At the GGA-PBEsol level, Co4VHf3 (P4/mmm, no. 123) (remark: doubtful) shows a MAE (positive for easy axis) of -0.044 meV/atom and a MAE density (easy axis if positive) of -0.495 MJ/m³.
At the MACE-MPA-0 (machine-learned potential) level, Pt2AgIn4 (R-3m) (remark: without LO-TO splitting) shows a maximum zone-center phonon frequency (no LO-TO splitting) of 154 1/cm.
At the GGA-PBEsol level, CrNiF5 (C2/c, no. 15) shows an E_f of -2.11 eV atom⁻¹.
According to vdW-DF3-opt1, Sr2Pd4As3 (I-4m2) has an E_f of -0.81 eV atom⁻¹.
At the GGA-PBEsol level, Cu3Ba2Se2Te2 (I4/mmm, no. 139) (cell parameters taken from Ba2Ag3Se2Te2) shows an average DOS within approximately ±0.2 eV of the Fermi level of 0.272 states/eV per atom.
At the GGA-PBEsol level, CuIrTi6 (I4/mmm, no. 139) shows an atomic volume of 15.3 Å^3/atom.
At the WC level, O3-NaCoO2 (R-3m) (remark: doubtful: it includes the strain energy of another functional's geometry) shows an E_f of -1.36 eV atom⁻¹.
At the PBEsol+SOC level, cubic GaFeMn2 (remark: doubtful) shows an average DOS within approximately ±0.2 eV of the Fermi level of 0.970 states/eV per atom, a largest local spin magnetic moment μ_spin of 2.554 μB and a maximum magnitude of the site-projected orbital moment of 0.030 μB.
At the MS-B86bl level, Ni4Ru5Nb3 (Pmmm, no. 47) ((100) plane strained biaxially by -2%) shows an average DOS within approximately ±0.4 eV of the Fermi level of 0.752 states/eV per atom.
At the HSE level, NbHf2Se3Te3 (P3m1, no. 156) shows an average DOS within approximately ±0.2 eV of the Fermi level of 0.323 states/eV per atom.
According to HSEsol, LaOH (F-43m) has a computed lowest direct bandgap of 4.854 eV.
According to optPBE-vdW, Zn2Rh3 (R-3m, no. 166) has an atomic volume of 14.4 Å^3/atom.
According to HSE, Al5AuMoNb (Pmm2, no. 25) has an elastic-constant Debye temperature TD of 489.6 K.
According to HSE03, Pd2ZrMg (P63/mmc, no. 194) (remark: without LO-TO splitting) has a maximum zone-center phonon frequency (no LO-TO splitting) of 313 1/cm.
At the GGA-PBEsol level, GaAl5PAs2Sb3 (Cm, no. 8) shows an atomic volume of 25.4 Å^3/atom.
According to r²SCAN, Sr2Sc2O5 (Pbam) (at 6 GPa) has a computed energy band gap of 3.37 eV.